Q: What does PET-OMat-S (machine-learned potential) give for Hg2SnS3 (P-3m1)?
A: The VRH shear modulus G is 12.43 GPa, the E<sub>VRH</sub> is 34.88 GPa, the C11 is 84.91 GPa, the C12 is 50.01 GPa, the C13 is 46.96 GPa and the C33 is 84.22 GPa.

Task: estimate the Stillinger-Weber (force field) result for Zn<sub>2</sub>HgTe<sub>3</sub> (Imm2).
Answer: VRH shear modulus G 17.78 GPa, E<sub>VRH</sub> 47.49 GPa, isotropic Poisson ratio (VRH) 0.336, longitudinal sound velocity v<sub>l</sub> (polycrystalline) 3.308 km s⁻¹, polycrystalline shear wave velocity 1.644 km s⁻¹ and θ<sub>D</sub>^el 176.7 K

Q: What does Stillinger-Weber (force field) give for CdZn<sub>3</sub>Te<sub>4</sub> (P-43m)?
A: The VRH shear modulus G is 21.64 GPa, the E<sub>VRH</sub> is 57.20 GPa, the C11 is 76.50 GPa, the C12 is 42.07 GPa and the C44 is 25.21 GPa.

Q: What does MACE-MPA-0 (machine-learned potential) give for FeCo<sub>7</sub> (Pmm2)?
A: The VRH shear modulus G is 74.11 GPa, the E<sub>VRH</sub> is 195.3 GPa, the isotropic Poisson ratio (VRH) is 0.318, the longitudinal sound velocity v<sub>l</sub> (polycrystalline) is 5.614 km s⁻¹, the polycrystalline shear wave velocity is 2.901 km s⁻¹ and the θ<sub>D</sub>^el is 434.3 K.

Task: estimate the PET-OMat-S (machine-learned potential) result for Ca<sub>2</sub>In<sub>3</sub>As<sub>3</sub> (P4mm).
Answer: VRH shear modulus G 13.05 GPa, E<sub>VRH</sub> 34.44 GPa, C11 55.85 GPa, C12 26.80 GPa, C13 21.53 GPa and C33 40.31 GPa

Q: What does GGA-PBEsol give for Na<sub>2</sub>PtH<sub>4</sub> (I4/mmm)?
A: The VRH shear modulus G is 13.41 GPa, the E<sub>VRH</sub> is 34.25 GPa, the C11 is 52.24 GPa, the C12 is 10.67 GPa and the C13 is 13.69 GPa.

Q: What does GGA-PBEsol give for Cs2CuAsF6 (P4/mmm) (remark: doubtful)?
A: The VRH shear modulus G is 17.39 GPa, the E<sub>VRH</sub> is 45.27 GPa, the C11 is 94.89 GPa, the C12 is 58.08 GPa, the C13 is 24.79 GPa and the C33 is 28.27 GPa.

Task: estimate the GGA-PBEsol result for CdZnS2 (P-4m2).
Answer: VRH shear modulus G 24.44 GPa, E<sub>VRH</sub> 65.68 GPa, C11 109.1 GPa, C12 38.27 GPa and C13 60.88 GPa